First-principles data

Formula, System, Method, Remark, Result
bare copper(111), "reaction HfI4 → HfI3* + I* at a full inhibitor layer of ethanol (bound by EtOH → C2H5O* + ½ H2; 4.7 per nm²), 1.48 nm² periodic slab, gas held at 10 Pa", transition-state theory on rev-vdW-DF2//r2SCAN+rVV10, "not checked against measurements; a product has no bond to the surface, and might desorb; from a constrained structure, not a true saddle; includes a rearrangement of the surface; the inhibitors move aside, over an unknown barrier; with estimated vibrations", "decadic logarithm of the reverse reaction rate constant, k in s⁻¹, at 250 °C 2.2"
bare tungsten(110), "reaction H2 → H* + H*, 1.13 nm² periodic slab, gas held at 10 Pa", transition-state theory on rev-vdW-DF2//r2SCAN+rVV10, r2SCAN+rVV10 missed its lab check on barriers, "decadic logarithm of the reverse reaction rate constant, k in s⁻¹, at 250 °C 3.9; decadic logarithm of the reaction probability per incident molecule at 250 °C 0.0"
bare TiN(100), "reaction Mo(PhEt)2 → C16H19Mo* + H* (by C-H scission, on the surface's metal atoms; Mo(PhEt)2 = bis(ethylbenzene)molybdenum) at a full inhibitor layer of acetylacetone (enol) (bound by Hacac → C5H7O2* + ½ H2; 3.4 per nm²), less one molecule per cell,, 1.78 nm² cell, gas at 10 Pa", transition-state theory on optB88-vdW//r2SCAN+rVV10, "not checked against measurements; a product has no bond to the surface, and might desorb; its electronic state is in doubt; with estimated vibrations", "decadic logarithm of the reverse reaction rate constant, k in s⁻¹, at 250 °C 7.3"
bare ruthenium(0001), "reaction RuO4 → RuO3* + O* at a full inhibitor layer of butylphosphonic acid (bound by BuPO3H2 → PC4H10O3* + ½ H2; 5.7 per nm²), less one molecule per cell,, 1.57 nm² periodic slab, gas held at 10 Pa", transition-state theory on r2SCAN+rVV10, "not checked against measurements; from a constrained structure, not a true saddle; other bonds change too; the rate leaves out the wait in a deeper state, so may be far too fast; the reference layer relaxed to a lower form; the top may be a constrained point on the way into the layer; with estimated vibrations", "decadic logarithm of the reverse reaction rate constant, k in s⁻¹, at 250 °C -16.1; decadic logarithm of the reaction probability per incident molecule at 250 °C 0.0"